Computed values

* WGeSi [Cm], Ga substitutional on Si (next to 5 Ge and 5 W), substituted fraction x = 1/12: optB88-vdW DOS within ~0.4 eV of EF 0.222 states/eV per atom
* ZrTaN2 [P-6m2], Hf substitutional on Zr, substituted fraction x = 1/9: DFT (PBEsol) a-axis lattice constant 3.036 angstrom, c-axis length 5.525 angstrom, average distance from the impurity site to the 6 nearest atoms 2.254 angstrom, relative change in volume per atom -0.205 %
* tantalum pentoxide [Cmmm], W substitutional on Ta, substituted fraction x = 1/8: DFT-LDA a-axis lattice constant 3.811 angstrom, lattice constant b 12.94 angstrom, c-axis length 3.841 angstrom, average distance from the impurity site to the 6 nearest atoms 1.936 angstrom, relative change in volume per atom -0.595 %
* R8 Si [R-3], Ga substituting for Si (site 1 of 2), 1 in 32: LAK calculated E_LUMO − E_HOMO 0.000 eV
* Ga2Al2GeO8 [C2/m], (001) slab, thickness t = 7.6 Å: r2SCAN meta-GGA γ_surf 1.44 J m-2
* zinc-blende gallium phosphide [F-43m], (110) slab, thickness t = 3.9 Å: revPBE electron affinity 3.58 eV [expt.: electron affinity 3.45 eV (single crystal, (110) face, cleaved surface, approximate preliminary value, photoemission)]
* FeCo2Ni2 [C2/m]: r2SCAN meta-GGA magnetization M 1.56 μ_B/atom
* SnGeO4 [Cmmm], (010) slab, thickness t = 6.6 Å: DFT-LDA valence band maximum below the vacuum level 8.02 eV